Calculated properties

| formula | symmetry | case | theory | remark | result |
|---|---|---|---|---|---|
| LiGaSiTe4 | I-4 | - | r2SCAN meta-GGA | - | E<sub>form</sub> -0.47 eV atom⁻¹ |
| MgAlGe | Pnma | - | r2SCAN meta-GGA | - | E<sub>form</sub> -0.08 eV atom⁻¹ |
| ZnGeP2S6 | P3 | - | r2SCAN+D4 | - | magnetic moment 0.00 μ_B/atom |
| trigonal Al1 Er1 O6 W1 | No. 149 | - | r2SCAN meta-GGA | 4f moments left out | magnetic moment 0.00 μ_B/atom |
| monoclinic ordered NaBr<sub>0.5</sub>Cl<sub>2.5</sub> | No. 12 | - | HSE06, on the structure from r2SCAN+rVV10, of the electrons alone, at long wavelengths | - | birefringence Δn calculated with HSE06 0.816; HSE06 refractive index 1.793 |
| monoclinic F1 H5 O2 | No. 4 | - | r2SCAN meta-GGA | - | density ρ 1.36 g/cm3; energy above the lowest-energy combination of other phases 18 meV per atom; cohesive energy (E<sub>coh</sub>) 3.49 eV atom⁻¹ |
| monoclinic K2 O9 Ta2 W1 | No. 8 | - | HSE06 hybrid DFT | - | computed band gap 3.24 eV |
| orthorhombic In1 Sb1 Te1 Zn1 | No. 31 | - | r2SCAN+rVV10 | - | magnetic moment 0.00 μ_B/atom |
| tetragonal O2 Rb2 Zn1 | No. 139 | gap: HSE06, wavelength: 291, thickness: 500 | an independent-particle absorption spectrum (r2SCAN+rVV10, shifted to HSE06's gap) | - | computed optical absorption edge minus bandgap 0.92 eV; refractive index n (λ = 291 nm) 1.98; optical anisotropy Δn (291 nm) 0.343 |
| monoclinic Au2 O16 S4 Sr1 | No. 15 | - | r2SCAN+rVV10 | - | static ε<sub>r</sub> 5.6 |
| tetragonal Br1 I3 Rb1 Tl1 | No. 107 | - | r2SCAN, of the electrons alone, at long wavelengths | - | n<sub>max</sub> − n<sub>min</sub> 0.995 |
| LuCuS2 | P3m1 | - | r2SCAN, of the electrons alone, at long wavelengths | - | refractive index 2.771; n<sub>max</sub> − n<sub>min</sub> 0.047 |